the Wannier-Mott model (on r²SCAN's masses and permittivity) gives BaSn3S4 (P21/m) (remark: by the Wannier-Mott model) a binding energy of the lowest-lying singlet exciton with one-shot GW energies of 0.0379 eV.